compound	case	theory	remark	result
silanol-terminated SiO2 (α-cristobalite, (101) face) with 4.9 single ≡Si–OH sites per nm²	N atom (in a molecule with no bond to the surface; bonded to 2 C and Zr; one of 4 alike) of intact adsorbed Zr(NEtMe)4, coverage 0.61 per nm²	r2SCAN ΔSCF on r2SCAN+rVV10 geometries	not checked against measurements; at best metastable, as a reacted form is lower	N 1s binding energy shift relative to N bonded to 2 C and Zr in gas-phase TEMAZ 0.28 eV; initial-state part of the N 1s shift (relative to N bonded to 2 C and Zr in gaseous Zr(NEtMe)4) 0.75 eV; final-state (screening) part of the N 1s shift (relative to N bonded to 2 C and Zr in gaseous Zr(NEtMe)4) -0.47 eV
bare monoclinic HfO2(-111)	N atom (bonded to 2 C and Ta; one of 3 alike) of intact adsorbed Ta(NMe2)5, coverage 0.76 per nm²	r2SCAN ΔSCF on r2SCAN+rVV10 geometries	not checked against measurements; partly dissociated, with a bond stretched by over 18%	N 1s core-level shift referenced to N with 2 C neighbours and one Ta neighbour in Ta(NMe2)5 vapour, averaged over 5 such atoms 0.40 eV; ground-state (initial-state) contribution to the N 1s binding-energy shift relative to N bonded to 2 C and Ta in gaseous Ta(NMe2)5, averaged over 5 such atoms 1.41 eV; final-state effect in the N 1s core-level binding energy shift with respect to N coordinated to 2 C and Ta in gas-phase PDMAT, averaged over 5 such atoms -1.01 eV
β-Si3N4 (0001) with surface densities of 6.0 nm⁻² for NH2 and 6.0 nm⁻² for NH	N atom (in C4H13N2Si; bonded to 2 H and Si; accepting an H bond from N) of the adsorbed product of the step N-SiH2(NHtBu)* + NH2 → N-SiH(NH2)(NHtBu)* + H (earlier: SiH2(NHtBu)2 binds at N-H and loses NHtBu as tBuNH2), coverage 0.67 per nm²	r2SCAN ΔSCF on r2SCAN+rVV10 geometries	not checked against measurements; the product may have lower forms	core-level N 1s binding-energy shift (relative to N bonded to H, C and Si in gaseous SiH2(NHtBu)2) -0.78 eV; initial-state part of the N 1s shift (relative to N bonded to H, C and Si in gaseous SiH2(NHtBu)2) -0.33 eV; final-state (screening) part of the N 1s shift (relative to N bonded to H, C and Si in gaseous SiH2(NHtBu)2) -0.45 eV